Task: estimate the ωB97M-V//PBE0-D3(BJ) result for the gas-phase reaction SiI2 → SiI + I.
Answer: enthalpy of bond dissociation at 298 K 265.2 kJ mol⁻¹, ΔG (298 K, 1 bar) 231 kJ mol⁻¹, ΔG (500 K, 1 bar) 207 kJ mol⁻¹ and ΔG (700 K, 1 bar) 183 kJ mol⁻¹

Q: What does HSE06 on r2SCAN geometries give for an O atom (bonded to 1 In and 2 Ga; 2.55 Å from the defect) at an O vacancy holding two H (charge +2; as one H on metal and a hydroxyl; the missing O was bonded to 1 In and 3 Ga; nearest metals Ga at 1.9 Å, Ga at 2.2 Å, Ga at 2.3 Å, In at 2.5 Å and Ga at 3.6 Å) in a-In-Ga-O (cation ratio In:Ga = 1:5) (remark: such values missed their lab check; a learned potential made the glass)?
A: The ¹⁷O quadrupolar coupling constant C_Q is 5.54 MHz.

Q: What does r2SCAN+rVV10 give for Pca2₁ Hf0.5Zr0.5O2 with 3.12% Mg on cation sites, compensated by vacancies on 1.56% of O sites ((001) film, -1% biaxial strain, Zr16Hf15MgO63 SQS cell, single domain, axis 1 = long axis, axis 3 ∥ P (fluorite reference)) (remark: not checked against measurements)?
A: The elastic stiffness constant C44 is 88 GPa, the elastic stiffness constant C55 is 91 GPa and the elastic stiffness constant C66 is 131 GPa.

Q: What does RPBE//rev-vdW-DF2 give for the reaction CHOH* → COH* + H* on Si-terminated Mo3Si(110)?
A: The activation energy from the adsorbed reactant is 0.69 eV.

Task: estimate the harmonic transition-state theory on optB88-vdW//rev-vdW-DF2 result for CCN* dissociation into CN* and C* on the Al/Sc-terminated Al3Sc(111) surface (remark: the same calculation in rev-vdW-DF2 missed its lab check on barriers; an adsorbed atom has sunk below the surface; the surface itself rearranges).
Answer: log10 of the backward rate constant in site⁻¹ s⁻¹ at 300 °C and unit coverages -1.2

Q: What does PBE0-D3(BJ)//ωB97X-D3(BJ) give for gaseous TiCl2(OH) (name: dichloro(hydroxo)titanium) (remark: not checked against measurements; a structure keeps a stray imaginary mode)?
A: The adiabatic electron affinity is 1.36 eV and the vertical detachment energy of the anion is 1.83 eV.

Q: What does rev-vdW-DF2 give for the band of the bend of SiH bonded to three Si (2 modes per cell) at the reacting site after the step H2Se(g) → SeH* + H* (at the two atoms of one dimer (bare Si and bare Si)) on otherwise Cl-terminated Si(001)-2×1 (slab model with a cell area of 2.4 nm²) (remark: not checked against measurements; the product may have lower forms)?
A: The IR intensity per cell with the field normal to the surface is 0.0 km/mol.

Task: estimate the r2SCAN-D4//ωB97X-D3(BJ) result for the gas-phase ion-pair formation e⁻ + GaMe2(NHMe) → GaMe2⁻ + NHMe⁺ (rearranged) + e⁻ (remark: not checked against measurements).
Answer: thermochemical onset at 0 K 8.75 eV

Task: estimate the transition-state theory on rev-vdW-DF2//r2SCAN+rVV10 result for the reaction O-SiH3* + N2H4 → O-SiH2(NHNH2)* + H2 (co-reactant's ligand exchange; following O-H* + SiH3(NiPr2) → O-SiH3* + HNiPr2; the grafted Si is bonded to one O of the surface) on α-cristobalite SiO2(101) with 4.9 single silanols per nm² (1.63 nm² cell) (remark: r2SCAN+rVV10 missed its lab check on barriers; a higher saddle may lie on the way).
Answer: log10(rate/s⁻¹) per free site from the gas at 1 Torr, 100 °C -5.6, log10(rate/s⁻¹) per free site from the gas at 1 Torr, 200 °C -4.4, log10(rate/s⁻¹) per free site from the gas at 1 Torr, 300 °C -3.6, log10(rate/s⁻¹) per free site from the gas at 1 Torr, 400 °C -3.0, log10 k (s⁻¹) for barrier crossing from the adsorbed state, 100 °C -5.1 and log10 k (s⁻¹) for barrier crossing from the adsorbed state, 200 °C -1.6

Q: What does ωB97M-V/C-PCM//B3LYP-D4 give for the reaction in water in which HO2⁻ oxidizes the Ge-H bond of Ge(SiH3)2F-H (a molecular model of SiGe) (1 M etchant, +3 explicit H2O, multi-step oxidation) (remark: this method missed its lab check; probably too high, as this functional overestimates saddles with a long O-O bond)?
A: The Gibbs energy of the second transition state relative to the separated reactants (Ge-O forms, H-O forms, Ge-H breaks, O-O breaks and H transfer, 25 °C) is 89.6 kJ/mol.

Task: estimate the r2SCAN with semicore states result for a Ga atom (bonded to 4 O at 1.83 to 1.89 Å) in amorphous phase of In-Ga-Zn-O with 3:1:2 cation stoichiometry (defect-free, melt-quenched sample 6) (remark: such values missed their lab check; a learned potential made the glass).
Answer: ⁷¹Ga C_Q 19.6 MHz

Task: estimate the r2SCAN with HSE06 band edges result for the Si(Zr) defect in monoclinic ZrO2 (No. 14) (using elemental reference phases for the atomic chemical potentials) (remark: not checked against measurements).
Answer: E_form (E_F at midgap) 4.65 eV and stable charge state q at midgap E_F 0.00 e

Q: What does r2SCAN with half a core hole give for an O atom (neighbours Ga at 1.83 Å (which has 4 O), Ga at 1.97 Å (5 O), In at 2.15 Å (6 O)) in amorphous phase of In-Ga-Zn-O with 4:2:3 cation stoichiometry (quenched sample no. 1, free of defects, convolved with a 1 eV broadening function, energies calibrated on the observed peak of ZnO) (remark: such values missed their lab check; a learned potential made the glass)?
A: The O K-edge XANES onset energy at σ = 0.25 Mb is 532.33 eV, the center of mass of the O K-edge XAS spectrum between 528 and 548 eV is 538.95 eV, the oxygen K-edge absorption peak energy (1st of 2 peaks) is 534.6 eV and the O K-edge XAS peak position (peak 2 of 2) is 539.8 eV.

Q: What does PBE0-D3(BJ)/SMD//B3LYP-D4 give for the aqueous cleavage of the Si-N bond of Si(NHSiH3)3-NH2 (a cluster model of silicon nitride) by water (helped by H3PO4) (3 further explicit waters, etchant at 1 mol/L, associative path) (remark: this method missed its lab check)?
A: The free energy of the pre-reaction complex with respect to the isolated reactants at 25 °C is -12.6 kJ mol⁻¹, the Gibbs energy of activation Δ‡G for TS1 measured from the isolated reactants (formation of the Si-O bond, 25 °C) is 27.9 kJ mol⁻¹, the relative Gibbs energy of intermediate 1 (adduct, 25 °C, separated reactants = 0) is -20.4 kJ mol⁻¹, the ΔG(TS2, 2 H transfers) vs. separated reactants at 25 °C is -0.4 kJ mol⁻¹, the free energy of intermediate 2 (an adduct) with respect to the isolated reactants at 25 °C is -30.0 kJ mol⁻¹ and the TS3 free energy referenced to the free reactants (Si-O bond making, 25 °C) is 20.0 kJ mol⁻¹.

Task: estimate the rev-vdW-DF2 result for the reaction Rh(C2H4)2(Cp)* → Rh(C2H4)2* + (Cp)* on Si-terminated MnP-type RhSi(011) (axes b < a < c) (remark: this method puts whole depositions too far uphill).
Answer: reaction energy at infinite separation of the adsorbed species -1.70 eV

Task: estimate the r2SCAN+rVV10 result for wurtzite AlN with 33.3% Y on the cation sublattice ((0001) growth plane, -3% biaxial strain, disorder represented by a single quasi-random Al32Y16N48 supercell) (remark: not checked against measurements).
Answer: lattice constant a 3.245 Å and unit-cell edge c 5.334 Å

Task: estimate the rev-vdW-DF2 result for Ir(CH2CHCH2)(CO)* → Ir(CO)* + CH2CHCH2* on Ir(111) (remark: this method puts whole depositions too far uphill).
Answer: reaction energy at infinite separation of the adsorbed species 0.28 eV

Q: What does dielectric-dependent range-separated hybrid r2SCAN give for a single Se atom adsorbed on a suspended 2H-MoSe2 monolayer (remark: a charge is only barely stable)?
A: The most stable charge state for E_F at midgap is 0.00 e, the highest thermodynamically stable charge state is 0.00 e and the q_min (stable charge states) is -1 e.

Task: estimate the CCSD(T)//ωB97X-D3(BJ) result for the dissociation of GaBr2I into GaBrI and Br in the gas phase (remark: not checked against measurements).
Answer: bond strength (BDE, 0 K) 3.47 eV

Q: What does r2SCAN-D4//PBE0-D3(BJ) give for the gas-phase reaction Ti(OMe)3(OiPr) → Ti(OH)(OMe)3 + propene (remark: not checked against measurements)?
A: The enthalpy of activation at 298 K (one step) is 229.1 kJ mol⁻¹.

Task: estimate the CCSD(T)//ωB97X-D3(BJ) result for the gas-phase dissociation GeEt3 → GeEt2 + C2H5 (remark: not checked against measurements).
Answer: bond strength (BDE, 0 K) 1.97 eV

Q: What does r²SCAN give for Al (No. 225) ((110)[001] shear loading, all other σ_ij = 0) (remark: not checked against measurements; in r2SCAN an instability sets in before the peak)?
A: The engineering shear strain γ_m corresponding to the stress maximum is 31.5 %.

Task: estimate the r2SCAN+rVV10 result for one H2O molecule in TiO2 with an amorphous structure (energetically preferred site in one glass model, centered 2.18 Å from the nearest atom of the unperturbed network, closest approach H–O at 1.60 Å, guest at rest) (remark: a learned potential made the glass; for the intact gas, which may also react with the glass).
Answer: net molecular charge (Bader) 0.02 e, longest molecular bond length 0.994 Å, largest shift in position of a host atom 0.40 Å and E_strain (glass) 0.75 eV

Q: What does RPBE//r2SCAN+rVV10 give for the removal of one surface atom as GeCl4(g) on Si0.5Ge0.5(100), with OH on each dimer's Si and H on its Ge, on alternate sides of the row, after replacing 3.3 OH per nm² by Cl (in-plane supercell area: 1.23 nm2) (remark: not checked against measurements; an upper bound; one random arrangement of the alloy)?
A: The energy of removal at the most favourable site found, using surface ligands where any are needed is 6.75 eV.